formula; space group; system; method; calculated lowest direct bandgap [eV]
ordered PbS0.4Se0.6; I4/mmm; +3% biaxial strain in the (001) plane; GW (G0W0 from HSE06); 0.905
ordered In0.5Al0.5Sb; P-4m2; -1% biaxial strain in the (001) plane; TPSSh; 1.196
Ag3SO4F; P-43m; -1% uniaxial strain along [110]; r²SCAN; 2.270
LaCoH6; R-3m; -1.5% biaxial strain in the (0001) plane, other dimensions held; r²SCAN; 2.278